r2SCAN+rVV10 gives F2 adsorbed on amorphous SiO2 with 4.1 OH per nm² (coverage 0.69 per nm², intact) (remark: one small patch, and a learned potential made the glass; the surface is metastable, as it has a lower form; at best metastable, as a reacted form is lower in r2SCAN+rVV10) a shortest O-H···F hydrogen bond length, from surface H to acceptor F of 1.87 Å and a largest adsorption-induced change in F-F bond length of 0.121 Å. r2SCAN+rVV10 predicts that CF4/Si(100)-(2×1) with OH and H on opposite ends of each dimer and every OH on the same side of the row (molecular adsorbate, areal density 0.85 nm⁻²) has a shortest O-H···F hydrogen bond length, from surface H to acceptor F of 2.18 Å and a largest change in carbon-fluorine bond length on adsorption of 0.009 Å. r2SCAN+rVV10 predicts that NH2 on GaN(0001) with 75% of top Ga sites capped by OH and 25% by H2O (molecular adsorbate, areal density 0.95 nm⁻²) (remark: the slab has an unscreened polarization field; the surface is metastable, as it has a lower form) has a shortest O-H···N hydrogen bond length, from surface H to acceptor N of 1.73 Å and a largest change in nitrogen-hydrogen bond length on adsorption of -0.005 Å. r2SCAN+rVV10 gives hexafluoroacetylacetone (enol) adsorbed on Si0.5Ge0.5(100), with OH on each dimer's Si and H on its Ge, on alternate sides of the row (molecular adsorbate, areal density 0.82 nm⁻²) (remark: one random arrangement of the alloy; at best metastable, as a reacted form is lower in r2SCAN+rVV10) an O-H(surf)···O hydrogen bond length (shortest, H···O) of 1.93 Å. r2SCAN+rVV10 predicts that atomic Cl adsorbed on AlN(10-10), with one F on each top Al and one H on each top N (adsorbate density 1.08 nm^-2) has a shortest N-H···Cl hydrogen bond length, from surface H to acceptor Cl of 2.59 Å. r2SCAN+rVV10 predicts that ZrCp(NMe2)3 adsorbed on β-Si3N4(0001) with 6.0 NH2 and 6.0 NH per nm² (coverage 0.67 per nm², intact) has a N-H(surf)···N hydrogen bond length (shortest, H···N) of 2.31 Å, a largest change in zirconium-carbon bond length on adsorption of 0.047 Å and a largest change in carbon-nitrogen bond length on adsorption of 0.010 Å. r2SCAN+rVV10 gives HF on hydroxylated m-HfO2(-111) (2.3 terminal OH, 2.3 bridging OH, 2.3 H2O per nm²) (molecular adsorbate, areal density 0.76 nm⁻²) (remark: at best metastable, as a reacted form is lower in r2SCAN+rVV10) a shortest F-H···O hydrogen bond length, from adsorbate H to acceptor O of 1.44 Å and a largest change in fluorine-hydrogen bond length on adsorption of 0.077 Å. r2SCAN+rVV10 gives N,N'-dimethyl-2,4-pentanediimine (enamine) adsorbed on hydroxylated α-Al2O3(0001), with 15.3 bridging OH per nm² (molecular adsorbate, areal density 0.73 nm⁻²) a shortest O-H···N hydrogen bond length, from surface H to acceptor N of 1.99 Å. r2SCAN+rVV10 predicts that H2O2 on an isolated monolayer of MoS2 (molecular adsorbate, areal density 0.72 nm⁻²) has a shortest O-H···S hydrogen bond length, from adsorbate H to acceptor S of 2.57 Å, a largest change in oxygen-hydrogen bond length on adsorption of 0.004 Å and a largest adsorption-induced change in O-O bond length of -0.002 Å. r2SCAN+rVV10 gives butanal adsorbed on 4H-SiC(0001), with one OH on each top Si atom (molecular adsorbate, areal density 1.02 nm⁻²) (remark: an idealized termination) an O-H(surf)···O hydrogen bond length (shortest, H···O) of 1.95 Å. r2SCAN+rVV10 predicts that 1,2,4-triazole adsorbed on amorphous Si2N2O with 1.7 NH2, 3.4 OH and 3.4 NH per nm² (molecular adsorbate, areal density 0.85 nm⁻²) (remark: one small patch, and a learned potential made the glass; the surface is metastable, as it has a lower form) has a shortest N-H···O hydrogen bond length, from adsorbate H to acceptor O of 1.71 Å, a largest change in nitrogen-hydrogen bond length on adsorption of 0.027 Å, a largest change in carbon-nitrogen bond length on adsorption of -0.009 Å and a largest adsorption-induced change in N-N bond length of -0.005 Å. r2SCAN+rVV10 gives Cl2/hydroxylated anatase TiO2(001), terminal OH density 4.7 nm⁻² (molecular adsorbate, areal density 0.78 nm⁻²) (remark: the real surface's reconstruction is left out) a shortest O-H···Cl hydrogen bond length, from surface H to acceptor Cl of 2.39 Å and a largest adsorption-induced change in Cl-Cl bond length of 0.042 Å. r2SCAN+rVV10 predicts that MeOH adsorbed on Ge(100)-(2×1), with one Cl on each dimer atom (molecular adsorbate, areal density 0.78 nm⁻²) has a shortest O-H···Cl hydrogen bond length, from adsorbate H to acceptor Cl of 2.55 Å, a largest change in carbon-oxygen bond length on adsorption of 0.015 Å, a largest change in carbon-hydrogen bond length on adsorption of -0.010 Å and a largest change in oxygen-hydrogen bond length on adsorption of 0.005 Å. r2SCAN+rVV10 gives HF adsorbed on TiN(111), with a full layer of NH in the places of the next N (coverage 1.08 per nm², intact) (remark: an idealized termination) a shortest F-H···N hydrogen bond length, from adsorbate H to acceptor N of 1.77 Å and a largest change in fluorine-hydrogen bond length on adsorption of 0.039 Å. r2SCAN+rVV10 predicts that HCl on a single free h-BN sheet (molecular adsorbate, areal density 0.74 nm⁻²) has a shortest Cl-H···N hydrogen bond length, from adsorbate H to acceptor N of 2.10 Å and a largest change in chlorine-hydrogen bond length on adsorption of 0.015 Å.